Simulation summary

With r2SCAN+rVV10, we obtain for monoclinic Mg1 N3 P1 Zn1 [No. 9] a crystal density of 4.26 g cm⁻³, a ΔE vs. competing phases of 1 meV/atom and a crystal binding energy relative to isolated atoms of 4.46 eV per atom.
With r2SCAN, we obtain for orthorhombic Bi4 Cs1 Ga1 Ta9 W4 [No. 51] a crystal density of 12.66 g cm⁻³, a ΔE vs. competing phases of 113 meV/atom, a crystal binding energy relative to isolated atoms of 6.16 eV per atom and a total DOS at the Fermi energy of 0.62 per eV per atom.
With r2SCAN, we obtain for cubic intermetallic Ca<sub>3</sub>Mg<sub>8</sub>Rh<sub>4</sub> [No. 225] a crystal density of 4.05 g cm⁻³, a ΔE vs. competing phases of 28 meV/atom, a crystal binding energy relative to isolated atoms of 3.15 eV per atom and a total DOS at the Fermi energy of 0.35 per eV per atom.
Calculations on Mg16ThSi7O32 [P-43m] with r2SCAN0 yield a crystal density of 4.09 g cm⁻³ and a ΔE vs. competing phases of 82 meV/atom.
Calculations on rhombohedral Cd1 Hg1 Se1 Te1 [No. 160] with r2SCAN+rVV10 yield a crystal density of 6.83 g cm⁻³, a ΔE vs. competing phases of 41 meV/atom and a crystal binding energy relative to isolated atoms of 2.22 eV per atom.
With r2SCAN+rVV10, we obtain for monoclinic scandium telluride Sc<sub>7</sub>Te<sub>10</sub> [No. 11] a crystal density of 5.30 g cm⁻³, a ΔE vs. competing phases of 43 meV/atom, a crystal binding energy relative to isolated atoms of 4.61 eV per atom and a total DOS at the Fermi energy of 0.19 per eV per atom.
With r2SCAN, we obtain for orthorhombic Al1 Li1 O6 Te1 Zn1 [No. 33] a crystal density of 5.28 g cm⁻³, a ΔE vs. competing phases of 62 meV/atom and a crystal binding energy relative to isolated atoms of 4.53 eV per atom.
Calculations on hexagonal rubidium tetratitanate [No. 176] with r2SCAN yield a crystal density of 3.52 g cm⁻³ and a crystal binding energy relative to isolated atoms of 6.11 eV per atom.
With r2SCAN, we obtain for hexagonal bismuth zirconium nitride Bi<sub>2</sub>Zr<sub>9</sub>N<sub>6</sub> [No. 189] a crystal density of 7.92 g cm⁻³, a ΔE vs. competing phases of 198 meV/atom, a crystal binding energy relative to isolated atoms of 6.29 eV per atom and a total DOS at the Fermi energy of 0.38 per eV per atom.
With r2SCAN, we obtain for orthorhombic intermetallic Gd<sub>3</sub>Cu<sub>5</sub> [No. 63] a crystal density of 8.43 g cm⁻³, a ΔE vs. competing phases of 12 meV/atom, a crystal binding energy relative to isolated atoms of 4.13 eV per atom and a total DOS at the Fermi energy of 0.56 per eV per atom.
Calculations on orthorhombic indium tantalum telluride In<sub>3</sub>TaTe<sub>4</sub> [No. 62] with r2SCAN+rVV10 yield a crystal density of 6.01 g cm⁻³, a ΔE vs. competing phases of 228 meV/atom and a crystal binding energy relative to isolated atoms of 3.48 eV per atom.
Calculations on trigonal zirconium hydride Zr<sub>4</sub>H [No. 156] with r2SCAN yield a crystal density of 6.24 g cm⁻³, a crystal binding energy relative to isolated atoms of 5.12 eV per atom and a total DOS at the Fermi energy of 1.189 per eV per atom.
With r2SCAN+rVV10, we obtain for orthorhombic bismuth indate [No. 62] a crystal density of 9.08 g cm⁻³, a ΔE vs. competing phases of 23 meV/atom and a crystal binding energy relative to isolated atoms of 4.35 eV per atom.
With r2SCAN, we obtain for tetragonal potassium niobium oxide K<sub>4</sub>Nb<sub>12</sub>O<sub>19</sub> [No. 139] a crystal density of 5.54 g cm⁻³, a ΔE vs. competing phases of 24 meV/atom, a crystal binding energy relative to isolated atoms of 6.30 eV per atom and a total DOS at the Fermi energy of 0.26 per eV per atom.
Calculations on Sc3Zr6Ga2Ge6Te [Pmmn] with r2SCAN+rVV10 yield a crystal density of 6.56 g cm⁻³, a ΔE vs. competing phases of 29 meV/atom, a crystal binding energy relative to isolated atoms of 5.46 eV per atom and a total DOS at the Fermi energy of 0.39 per eV per atom.
With r2SCAN, we obtain for Hf4Ge4H [R3m] a crystal density of 10.37 g cm⁻³, a crystal binding energy relative to isolated atoms of 5.32 eV per atom and a total DOS at the Fermi energy of 0.303 per eV per atom.
With r2SCAN, we obtain for monoclinic scandium hafnium sulfide ScHf<sub>5</sub>S<sub>8</sub> [No. 12] a crystal density of 7.42 g cm⁻³, a ΔE vs. competing phases of 76 meV/atom, a crystal binding energy relative to isolated atoms of 6.00 eV per atom and a total DOS at the Fermi energy of 0.43 per eV per atom.
With r2SCAN+rVV10, we obtain for monoclinic potassium sodium bismuth telluride K<sub>3</sub>Na<sub>3</sub>Bi<sub>7</sub>Te<sub>14</sub> [No. 6] a crystal density of 6.11 g cm⁻³, a ΔE vs. competing phases of 19 meV/atom and a crystal binding energy relative to isolated atoms of 2.80 eV per atom.
Calculations on rhombohedral hafnium zirconium oxide Hf<sub>3</sub>Zr<sub>9</sub>O<sub>4</sub> [No. 155] with r2SCAN yield a crystal density of 8.30 g cm⁻³, a ΔE vs. competing phases of 4 meV/atom, a crystal binding energy relative to isolated atoms of 6.61 eV per atom and a total DOS at the Fermi energy of 0.35 per eV per atom.
Calculations on ZnH2 [I-42d] with r2SCAN yield a crystal density of 3.11 g cm⁻³, a ΔE vs. competing phases of 65 meV/atom and a crystal binding energy relative to isolated atoms of 1.98 eV per atom.
With r2SCAN, we obtain for triclinic K2 N2 O5 [No. 1] a crystal density of 2.11 g cm⁻³, a ΔE vs. competing phases of 17 meV/atom and a crystal binding energy relative to isolated atoms of 3.84 eV per atom.
Calculations on Na2MgSbBr [P4/nmm] with optB86b-vdW yield a crystal density of 3.25 g cm⁻³ and a ΔE vs. competing phases of 31 meV/atom.
With r2SCAN+rVV10, we obtain for Rh6RuTe8 [P-3m1] a crystal density of 9.27 g cm⁻³, a ΔE vs. competing phases of 79 meV/atom, a crystal binding energy relative to isolated atoms of 4.44 eV per atom and a total DOS at the Fermi energy of 0.76 per eV per atom.
With r2SCAN, we obtain for ZnHf6N3 [P21/m] a crystal density of 12.84 g cm⁻³, a ΔE vs. competing phases of 93 meV/atom, a crystal binding energy relative to isolated atoms of 6.60 eV per atom and a total DOS at the Fermi energy of 0.44 per eV per atom.